HSE06 + transition-state theory with a kT/h prefactor predicts that an O vacancy near the interface of SiO2 on both polar faces of 4H-SiC (0.4 Å into the amorphous SiO2 from interface 2, the C face, (000-1), of 4H-SiC against SiO2, total charge +1, reaction: among the atoms of Si-H-C, a step that breaks C-H and forms C-Si and O-H) (remark: one path at one site in one model; a more direct path may be much lower; not checked against measurements) has a log₁₀ of the forward reaction rate (s⁻¹) including zero-point energy at 125 °C of -6.3 and a log₁₀ of the forward reaction rate (s⁻¹) including zero-point energy at 400 °C of 1.8.
HSE06 + transition-state theory with a kT/h prefactor predicts that an O vacancy adjacent to the Si(001)/SiO2 interface in model 2 (1.4 Å into the Si from interface 1, total charge +1, reaction: Si-H-Si → Si-Si + H on a nearby anion) (remark: one path at one site in one model; not checked against measurements) has a log₁₀ of the forward reaction rate (s⁻¹) including zero-point energy at 125 °C of -7.5, a log₁₀ of the forward reaction rate (s⁻¹) including zero-point energy at 400 °C of 1.1, a base-10 logarithm of the reverse rate constant (s⁻¹) including zero-point energy at 125 °C of 0.7 and a base-10 logarithm of the reverse rate constant (s⁻¹) including zero-point energy at 400 °C of 5.9.
RPBE + transition-state theory with a kT/h prefactor predicts that a near-interface N-Si2 dangling bond in the Si4O5N2/Si(001) system (4.6 Å into the amorphous Si4O5N2 from interface 2, total charge 0, reaction: N-H + H′2 → N-H′ + HH′) (remark: one path at one site in one model; the reactants have a lower arrangement; not checked against measurements) has a log₁₀ of the forward reaction rate (s⁻¹) including zero-point energy at 125 °C of -23.4 and a log₁₀ of the forward reaction rate (s⁻¹) including zero-point energy at 400 °C of -8.3.
r²SCAN + transition-state theory with a kT/h prefactor gives threefold-coordinated Ge atom bonded to two Ge and one O, close to the GeO2/Ge(001) interface (0.9 Å into the Ge from interface 1, total charge 0, reaction: Ge-H → H in one of that atom's back bonds) (remark: one path at one site in one model; not checked against measurements) a log₁₀ of the forward reaction rate (s⁻¹) including zero-point energy at 125 °C of -2.8, a log₁₀ of the forward reaction rate (s⁻¹) including zero-point energy at 400 °C of 3.9, a base-10 logarithm of the reverse rate constant (s⁻¹) including zero-point energy at 125 °C of 6.0 and a base-10 logarithm of the reverse rate constant (s⁻¹) including zero-point energy at 400 °C of 9.0.
r²SCAN+rVV10 + transition-state theory with a kT/h prefactor gives a near-interface Si dangling bond with three O back-bonds at SiO2/Si-strained Si0.75Ge0.25(001) (3.6 Å into the amorphous SiO2 from interface 2, total charge 0, reaction: Si-H + H′2 → Si-H′ + HH′) (remark: one path at one site in one model; the same calculation in HSE06 missed its lab check) a log₁₀ of the forward reaction rate (s⁻¹) including zero-point energy at 125 °C of -16.7, a log₁₀ of the forward reaction rate (s⁻¹) including zero-point energy at 400 °C of -4.3, a base-10 logarithm of the reverse rate constant (s⁻¹) including zero-point energy at 125 °C of -20.9 and a base-10 logarithm of the reverse rate constant (s⁻¹) including zero-point energy at 400 °C of -6.9.
RPBE + transition-state theory with a kT/h prefactor predicts that an O vacancy near the monoclinic-HfO2(001)/amorphous-SiO2 interface (0.6 Å into the amorphous SiO2 from interface 1, total charge 0, reaction: the O vacancy + H2 → 2 H on its cations) (remark: one path at one site in one model; not checked against measurements) has a log₁₀ of the forward reaction rate (s⁻¹) including zero-point energy at 125 °C of 9.0, a log₁₀ of the forward reaction rate (s⁻¹) including zero-point energy at 400 °C of 10.8, a base-10 logarithm of the reverse rate constant (s⁻¹) including zero-point energy at 125 °C of -8.9 and a base-10 logarithm of the reverse rate constant (s⁻¹) including zero-point energy at 400 °C of 0.3.
HSE06 + transition-state theory with a kT/h prefactor predicts that oxygen vacancy near the a-Al2O3/a-InGaZnO4 interface (2.0 Å into the amorphous Al2O3 from interface 1, total charge +2, reaction: H in the O vacancy + H on a nearby anion → the vacancy + H2) (remark: one path at one site in one model; not checked against measurements) has a log₁₀ of the forward reaction rate (s⁻¹) including zero-point energy at 125 °C of -4.9, a log₁₀ of the forward reaction rate (s⁻¹) including zero-point energy at 400 °C of 2.6, a base-10 logarithm of the reverse rate constant (s⁻¹) including zero-point energy at 125 °C of 8.2 and a base-10 logarithm of the reverse rate constant (s⁻¹) including zero-point energy at 400 °C of 10.3.
RPBE + transition-state theory with a kT/h prefactor gives a Si dangling bond (backed by three N) near the interface of Si3N4 on the polar faces of GaN (5.1 Å into the amorphous Si3N4 from interface 2, the N face, (000-1), of GaN against Si3N4, total charge 0, reaction: Si-H + HF → Si-F + H2) (remark: one path at one site in one model; not checked against measurements) a log₁₀ of the forward reaction rate (s⁻¹) including zero-point energy at 125 °C of -5.5, a log₁₀ of the forward reaction rate (s⁻¹) including zero-point energy at 400 °C of 2.3, a base-10 logarithm of the reverse rate constant (s⁻¹) including zero-point energy at 125 °C of 6.9 and a base-10 logarithm of the reverse rate constant (s⁻¹) including zero-point energy at 400 °C of 9.6.
HISS + transition-state theory with a kT/h prefactor predicts that near-interface regular oxygen atom, a-HfO2 on a-In3GaZn2O8 (2.0 Å into the amorphous HfO2 from interface 1, total charge +1, reaction: O-H → H on another O, sought towards the channel's middle) (remark: one path at one site in one model; a higher saddle may be missing; more than one step, with one saddle converged; not checked against measurements) has a log₁₀ of the forward reaction rate (s⁻¹) including zero-point energy at 125 °C of -2.1 and a log₁₀ of the forward reaction rate (s⁻¹) including zero-point energy at 400 °C of 4.3.
HISS + transition-state theory with a kT/h prefactor gives oxygen vacancy near the a-SiO2/a-InGaZnO4 interface (6.3 Å into the amorphous InGaZnO4 from interface 2, total charge +1, reaction: H in the O vacancy → the vacancy + H on a nearby anion) (remark: one path at one site in one model; not checked against measurements) a log₁₀ of the forward reaction rate (s⁻¹) including zero-point energy at 125 °C of -6.7, a log₁₀ of the forward reaction rate (s⁻¹) including zero-point energy at 400 °C of 1.5, a base-10 logarithm of the reverse rate constant (s⁻¹) including zero-point energy at 125 °C of 3.5 and a base-10 logarithm of the reverse rate constant (s⁻¹) including zero-point energy at 400 °C of 7.6.
r²SCAN + transition-state theory with a kT/h prefactor gives oxygen vacancy near the a-Hf0.5Zr0.5O2/a-SiO2 interface (1.2 Å into the amorphous Hf0.5Zr0.5O2 from interface 1, total charge +1, reaction: H in the O vacancy → the vacancy + H on a nearby anion) (remark: one path at one site in one model; not checked against measurements) a log₁₀ of the forward reaction rate (s⁻¹) including zero-point energy at 125 °C of -25.4, a log₁₀ of the forward reaction rate (s⁻¹) including zero-point energy at 400 °C of -9.5, a base-10 logarithm of the reverse rate constant (s⁻¹) including zero-point energy at 125 °C of 6.9 and a base-10 logarithm of the reverse rate constant (s⁻¹) including zero-point energy at 400 °C of 9.6.
r²SCAN+rVV10 + transition-state theory with a kT/h prefactor gives threefold-coordinated Si atom bonded to two Si and one O, close to the Al2O3/Si(001) interface (0.6 Å into the Si from interface 1, the upper (001) face of Si against Al2O3, total charge 0, reaction: Si• + H2 → Si-H + H) (remark: one path at one site in one model; the released atom ends up bonded, not free; may include a change elsewhere in the stack; the same calculation in HSE06 missed its lab check) a log₁₀ of the forward reaction rate (s⁻¹) including zero-point energy at 125 °C of 3.6 and a log₁₀ of the forward reaction rate (s⁻¹) including zero-point energy at 400 °C of 7.6.